Simulation summary

Nb<sub>2</sub>Te in P4/nmm, neutral niobium on the tellurium site (Nb<sub>Te</sub>), 24-atom cell, Te-rich growth conditions by r²SCAN+D3(BJ) → E<sub>f</sub> 3.11 eV
B<sub>6</sub>N<sub>5</sub>P in Pmm2, neutral phosphorus vacancy (V<sub>P</sub>), 48-atom supercell, elemental reference states by PBEsol → E<sub>f</sub> 0.66 eV
MgCd<sub>2</sub>Zn<sub>4</sub>S<sub>7</sub> in Cm, neutral sulfur vacancy (V<sub>S</sub>) (site 3 of 7), 28-atom supercell, elemental reference states by HSE06 → E<sub>f</sub> 3.10 eV
CuSO<sub>3</sub> in C2/m, neutral copper self-interstitial (Cu<sub>i</sub>), 30-atom supercell, elemental reference states by HSE06+D3(BJ) (remark: doubtful: it includes the strain energy of another functional's geometry) → E<sub>f</sub> 1.65 eV
CuGaCr4S8 in F-43m, neutral Cu interstitial, 28-atom cell, from the pure elements by r²SCAN+rVV10 (remark: not the ground state; doubtful: it includes the strain energy of another functional's geometry) → E<sub>f</sub> 1.57 eV
Ti<sub>3</sub>Nb<sub>2</sub>CN<sub>4</sub> in I4mm, neutral carbon vacancy (V<sub>C</sub>), 50-atom supercell, elemental reference states by r²SCAN+SOC (remark: doubtful: it includes the strain energy of another functional's geometry) → E<sub>f</sub> 0.45 eV
Y3Sc2InN6 in P-3m1, neutral Y vacancy (site 1 of 2), 48-atom cell, from the pure elements by r2SCAN → E<sub>f</sub> 9.39 eV
Y<sub>6</sub>As<sub>2</sub>Sb<sub>3</sub>Bi in P-1, neutral yttrium vacancy (V<sub>Y</sub>) (next to 2 As, 1 Bi and 3 Sb), 36-atom supercell, elemental reference states by r2SCAN → E<sub>f</sub> 5.38 eV
ScIr<sub>2</sub>In in Fm-3m, neutral indium vacancy (V<sub>In</sub>), 32-atom supercell, elemental reference states by vdW-DF3-opt2 → E<sub>f</sub> 3.21 eV
CoTi<sub>2</sub>Si<sub>2</sub> in P4/mbm, neutral silicon vacancy (V<sub>Si</sub>), 30-atom supercell, elemental reference states by r2SCAN → E<sub>f</sub> 3.43 eV
Y<sub>6</sub>In<sub>5</sub>Ga in C2/m, neutral yttrium vacancy (V<sub>Y</sub>) (next to 2 Ga, 6 In and 6 Y), 36-atom supercell, elemental reference states by PBEsol → E<sub>f</sub> 1.69 eV
InGa<sub>2</sub>B<sub>2</sub>As<sub>5</sub> in Cm, neutral arsenic vacancy (V<sub>As</sub>) (site 3 of 5), 30-atom supercell, elemental reference states by r2SCAN → E<sub>f</sub> 3.29 eV
NbCo<sub>4</sub>Au in F-43m, neutral gold on the niobium site (Au<sub>Nb</sub>), 24-atom supercell, elemental reference states by SevenNet-l3i5 (machine-learned potential) → E<sub>f</sub> 2.74 eV
Ca5InSi2 in Fmmm, neutral Ca vacancy (7-fold site), 32-atom cell, from the pure elements by PBEsol → E<sub>f</sub> 2.37 eV
BaTiV<sub>2</sub>O<sub>8</sub> in C2/m, neutral vanadium on the titanium site, 48-atom supercell, elemental reference states by HSE06 (remark: doubtful: it includes the strain energy of another functional's geometry) → E<sub>f</sub> 2.08 eV
Zr<sub>2</sub>NiAsP in P6<sub>3</sub>/mmc, neutral nickel on the zirconium site (Ni<sub>Zr</sub>), 30-atom supercell, elemental reference states by PBEsol → E<sub>f</sub> 3.22 eV
ZrMoN2 in R-3, neutral Mo-on-Zr antisite (site 2 of 2), 48-atom cell, from the pure elements by r2SCAN (remark: doubtful: it includes the strain energy of another functional's geometry) → E<sub>f</sub> 2.01 eV
Nb<sub>2</sub>CSe<sub>2</sub> in P-3m1, neutral niobium vacancy (V<sub>Nb</sub>), 35-atom supercell, elemental reference states by HSE06 (remark: doubtful: it includes the strain energy of another functional's geometry) → E<sub>f</sub> 6.12 eV
Ba<sub>6</sub>PtS<sub>5</sub> in C2/m, neutral barium self-interstitial (Ba<sub>i</sub>), 36-atom supercell, elemental reference states by r²SCAN+rVV10 (remark: doubtful: it includes the strain energy of another functional's geometry) → E<sub>f</sub> 2.76 eV
PbCd<sub>2</sub>STe<sub>2</sub> in P3m1, neutral lead vacancy (V<sub>Pb</sub>), 24-atom supercell, elemental reference states by PBEsol → E<sub>f</sub> 1.89 eV
Cd<sub>3</sub>HgZn<sub>2</sub>Se<sub>6</sub> in Cm, neutral selenium vacancy (V<sub>Se</sub>) (next to 2 Cd, 1 Hg and 1 Zn), 36-atom supercell, elemental reference states by PET-OMat-S+D3(BJ) (machine-learned potential) → E<sub>f</sub> 1.69 eV
Ca2MnSbO6 in C2/m, neutral Mn-on-Ca antisite, 40-atom cell, from the pure elements by r2SCAN (remark: not the ground state) → E<sub>f</sub> 3.52 eV
sodium manganese orthosilicate (Na<sub>2</sub>MnSiO<sub>4</sub>) in Pc, neutral manganese self-interstitial (Mn<sub>i</sub>), 32-atom supercell, elemental reference states by r2SCAN → E<sub>f</sub> 4.41 eV
La<sub>2</sub>Rh<sub>4</sub>InSn<sub>3</sub> in P-4m2, neutral rhodium self-interstitial (Rh<sub>i</sub>), 30-atom supercell, elemental reference states by PBEsol → E<sub>f</sub> 0.38 eV
Ca<sub>2</sub>Cu<sub>4</sub>Zn<sub>3</sub>Al in P-4m2, neutral copper on the zinc site (Cu<sub>Zn</sub>) (5-fold site), 30-atom supercell, elemental reference states by SevenNet-l3i5 (machine-learned potential) → E<sub>f</sub> 0.37 eV
SrPtCuAl5 in Imm2, #44, neutral Al antisite on the Pt site (Al_{Pt}), 32-atom cell, μi = μi(pure element) by r²SCAN+SOC (remark: doubtful: it includes the strain energy of another functional's geometry) → E<sub>f</sub> 3.09 eV
YNi2SiP in I4mm, neutral Si-on-Ni antisite, 25-atom cell, from the pure elements by MACE-MPA-0 (machine-learned potential) → E<sub>f</sub> 1.96 eV
Sc<sub>3</sub>IrO in Cmcm, neutral scandium vacancy (V<sub>Sc</sub>) (15-fold site), 30-atom supercell, elemental reference states by HSE06 (remark: doubtful: it includes the strain energy of another functional's geometry) → E<sub>f</sub> 2.46 eV
SnI<sub>2</sub>O<sub>6</sub>F<sub>2</sub> in P2<sub>1</sub>, neutral fluorine vacancy (V<sub>F</sub>) (site 2 of 2), 44-atom supercell, elemental reference states by r²SCAN+D3(BJ) → E<sub>f</sub> 4.64 eV
Ni<sub>2</sub>CuAl<sub>2</sub> in R3m, neutral aluminum vacancy (V<sub>Al</sub>) (next to 6 Al, 3 Cu and 3 Ni), 35-atom supercell, elemental reference states by SevenNet-0 (machine-learned potential) → E<sub>f</sub> 1.14 eV
ZrGaAl2 in P4/mmm, neutral Al vacancy, 32-atom cell, from the pure elements by r2SCAN (remark: doubtful) → E<sub>f</sub> 0.47 eV
Ca<sub>4</sub>AuAgN<sub>2</sub> in Pm, neutral calcium vacancy (V<sub>Ca</sub>) (site 1 of 4), 32-atom supercell, elemental reference states by SG4 (remark: doubtful) → E<sub>f</sub> 4.08 eV